Calculated properties

compound & symmetry & system & theory & remark & result \\
\hline
Ge$_{2}$STe & Cm & +2% biaxial strain in the (001) plane, other dimensions held & GLLB-SC & - & orientationally averaged effective hole mass (harmonic average) 0.359 m0 \\
Ba$_{4}$PdO$_{6}$ & R$\bar{3}$c & +2.4% biaxial strain in the (10-10) plane & r2SCAN & - & orientationally averaged effective hole mass (harmonic average) 1.427 m0; average of the two in-plane principal stresses (tension taken as positive) 3.431 GPa \\
NaAgI2O6 & Pc & - & PBEsol & doubtful & orientationally averaged effective hole mass (harmonic average) 4.509 m0 \\
AlB$_{3}$N$_{3}$P & Pmm2 & at 4.5 GPa & LDA & doubtful & orientationally averaged effective hole mass (harmonic average) 0.462 m0 \\